crystal, symmetry, functional, result
NiWN₂, "P6₃/mmc, no. 194", HSE06 hybrid DFT, computed band-gap energy 0.26 eV
zinc-blende GaSb, F-43m, DFT (PBE), net spin moment 0.00 Bohr magnetons per atom